DFT results

YPt2Ni3 (P6/mmm), neutral Y-on-Pt antisite, 36-atom cell | PBEsol (remark: doubtful) | net spin moment of the cell 3.365 μB
Ba2LaRuO6 (P-1), neutral O vacancy (site 2 of 3), 30-atom cell | r2SCAN (remark: not the ground state) | net spin moment of the cell 7 μB | largest spin moment on one atom 1.553 μB
Co2 Ta1 (Fd3̄m, cubic), Cr_Co defect, 1/16 substitution | r2SCAN (remark: doubtful) | net spin moment of the cell 24.25 μB | largest spin moment on one atom 1.568 μB
ordered Ga₀.₁₂₅Al₀.₈₇₅N (Fmm2, orthorhombic), neutral v_Al defect (site 3 of 4), 48 atoms/cell | HSE06 (remark: doubtful) | net spin moment of the cell 0.500 μB | largest spin moment on one atom 0.383 μB
MgZn5S4Se2 (P3m1), neutral Zn vacancy (site 5 of 5), 36-atom cell | PBEsol (remark: doubtful: the moment doesn't fit the electron count, so bands are partly filled on this k-mesh) | net spin moment of the cell 0.672 μB | largest spin moment on one atom 0.108 μB
chalcopyrite MgSiP₂, Ir_Mg defect, 1/10 substitution | AK13 | net spin moment of the cell 0.999 μB | largest spin moment on one atom 0.456 μB
F7 K1 Ti2 (Cmmm, orthorhombic), neutral Tiᵢ defect, 30 atoms/cell | r2SCAN (remark: doubtful) | net spin moment of the cell 10 μB
rock-salt SnSe (Fm-3m), Cr substituting for Sn, 1 in 16 | mBJ | net spin moment of the cell 4 μB | largest spin moment on one atom 3.741 μB